Calculated properties

Q: What does r2SCAN+rVV10 give for GdNb6Cl18 (space group R-3)?
A: The average volume per atom is 25 Å³/atom.

Q: What does r2SCAN+rVV10 give for Ba8RhP3Br4 (space group R-3m)?
A: The average volume per atom is 36 Å³/atom.

Task: estimate the r2SCAN+rVV10 result for Pb3O2(TeO3) (space group Cmc21).
Answer: average volume per atom 19 Å³/atom

Task: estimate the r2SCAN result for SrCaAg2Zn2 (space group P-3m1).
Answer: Re ε_r at 633 nm wavelength -12 and absorptive part ε_2 of the complex permittivity for 633 nm light 9.1

Task: estimate the r2SCAN+rVV10 result for As4BiLa5 (space group R-3m).
Answer: C11 115 GPa, C12 35.9 GPa, C13 49.3 GPa, C33 106 GPa, C44 55.0 GPa and C14 18.3 GPa

Q: What does r2SCAN give for LaAgAu2 (space group Fm-3m)?
A: The ε_2 at 0.5 eV excluding the intraband (Drude) term is 45, the ε_2 at 0.75 eV excluding the intraband (Drude) term is 32, the ε_2 at 1 eV excluding the intraband (Drude) term is 29, the ε_2 at 1.25 eV excluding the intraband (Drude) term is 43, the ε_2 at 1.5 eV excluding the intraband (Drude) term is 21 and the ε_2 at 2 eV excluding the intraband (Drude) term is 12.

Task: estimate the r2SCAN+U result for nickel metavanadate (space group C2/c).
Answer: modulus of the vanadium nuclear quadrupole coupling e²Qq/h 5.38 MHz and max. NQR freq. (V) 1.15 MHz

Task: estimate the r2SCAN result for Ba2CaF12Mg3 (space group R-3m).
Answer: number of 5p electrons per barium atom in filled states 5.9, normalized first moment of the occupied Ba 5p projected density of states about the VBM -8.93 eV, number of 2p electrons per fluorine atom in filled states 5.8 and normalized first moment of the occupied F 2p projected density of states about the VBM -1.29 eV